DFT results

## HfSi (space group Pnma), defect pair of C in an interstitial position and a Hf vacancy
RPBE results
remark: not checked against measurements
formation energy above that of the most favorable C site, at the Hf-rich extreme where the formation energy of a native defect falls to zero: 5.40 eV
formation energy above that of the most favorable C site, at the Si-rich extreme where the formation energy of a native defect falls to zero: 0.21 eV
formation energy relative to the most stable C site, at the midpoint of the chemical potential range: 2.02 eV

## Al3Ni (space group Pnma), defect pair of C in an interstitial position and an Al vacancy, vacant Al 4c position
RPBE results
remark: not checked against measurements
formation energy above that of the most favorable C site, at the Al-rich extreme where the formation energy of a native defect falls to zero: 1.51 eV
formation energy above that of the most favorable C site, at the Ni-rich extreme where the formation energy of a native defect falls to zero: 0.51 eV
formation energy relative to the most stable C site, at the midpoint of the chemical potential range: 0.80 eV

## WSi2 (space group I4/mmm), C substitutional on Si
GGA-PBEsol results
remark: not checked against measurements
formation energy above that of the most favorable C site, at the Si-rich extreme where the formation energy of a native defect falls to zero: 1.95 eV

## Zr2Si (space group I4/mcm), rearranged defect that started as C on the Zr site
r²SCAN results
remark: not checked against measurements; a host atom left its site as it relaxed
formation energy above that of the most favorable C site, at the Zr-rich extreme where the formation energy of a native defect falls to zero: 5.84 eV
formation energy above that of the most favorable C site, at the Si-rich extreme where the formation energy of a native defect falls to zero: 2.32 eV
formation energy relative to the most stable C site, at the midpoint of the chemical potential range: 3.32 eV

## Al3Li (space group Pm-3m), defect pair of C in an interstitial position and a Li vacancy
GGA-PBEsol results
remark: not checked against measurements; may not be converged with the cell's size; probably only metastable against splitting into two defects
formation energy above that of the most favorable C site, at the Al-rich extreme where the formation energy of a native defect falls to zero: 0.73 eV
formation energy above that of the most favorable C site, at the Li-rich extreme where the formation energy of a native defect falls to zero: 1.07 eV
formation energy relative to the most stable C site, at the midpoint of the chemical potential range: 0.90 eV

## Al8Mo3 (space group C2/m), defect pair of C in an interstitial position and an Al vacancy, Al vacancy on Wyckoff 4i, NN Al at 2.65 Å, β = 101°
GGA-PBEsol results
remark: not checked against measurements
formation energy above that of the most favorable C site, at the Al-rich extreme where the formation energy of a native defect falls to zero: 2.21 eV
formation energy above that of the most favorable C site, at the Mo-rich extreme where the formation energy of a native defect falls to zero: 1.30 eV
formation energy relative to the most stable C site, at the midpoint of the chemical potential range: 1.75 eV